Simulation summary

1. Ge3Se4 (C2/m), +1.6% biaxial strain in the (010) plane: DFT (PBEsol) volume 23 Å³ per atom
2. ILi4N (P4/nmm): rev-vdW-DF2 hole mass (harmonic mean over directions) 1.041 m_e
3. AuCl3 (P21/c), +1% biaxial strain in the (001) plane, other dimensions held: HSE06+D3 calculated smallest direct gap 2.739 eV
4. IrMo3Ta4 (Pmmm), +2.4% biaxial strain in the (001) plane, other dimensions held: DFT (PBEsol) density of states within about 0.2 eV of the Fermi level 0.582 states/eV per atom, energy relative to the unstrained cell 31.78 meV/atom, mean in-plane stress, positive in tension 12.32 GPa
5. LaPdZn (Pnma), -2% uniaxial strain along [001]: r²SCAN+SOC density of states within about 0.4 eV of the Fermi level 0.646 states/eV per atom
6. Al4Co2Mn (R-3m): HISS calculated band gap 0.0 eV
7. Ag2BaS3SeSi (Cmm2): HISS (remark: doubtful: it includes the strain energy of another functional's geometry) energy relative to the Cm order 1.613 meV/atom
8. Li2MnSiSe4 (I-42m): hybrid DFT (HSE06) volume 23 Å³ per atom
9. Co2MnNiRu4 (Amm2): DFT (PBEsol) longitudinal speed of sound in a polycrystal 6.669 km/s, transverse speed of sound in a polycrystal 3.668 km/s, elastic Debye temperature 535.1 K
10. Ta3Ru3AgAl (Pmm2): PET-MAD-S 1.6 (machine-learned potential) (remark: without LO-TO splitting) top optical phonon 337 cm⁻¹
11. spinel Ge2N4Si, -1.5% biaxial strain in the (001) plane: SCAN calculated smallest direct gap 2.072 eV
12. Be2STe3Zn2 (Pmm2), at 2 GPa: DFT (r2SCAN) mean electron mass 0.38 electron masses
13. Zn8SeTe7 (Pmm2): optB88-vdW+U (remark: doubtful) extinction coefficient at 589 nm 0.255, extinction coefficient at 193 nm 2.456
14. Hg3PbSeTe3 (Pmm2): DFT (PBEsol) energy of formation -0.1 eV per atom
15. Li4HF3 (Pm-3m): WC bulk modulus 62 GPa
16. Co5Ni (Cmmm): OFR2 density of states within about 0.2 eV of the Fermi level 1.051 states/eV per atom, spin polarisation near the Fermi level -73.79 %, largest spin moment on one atom 1.713 μB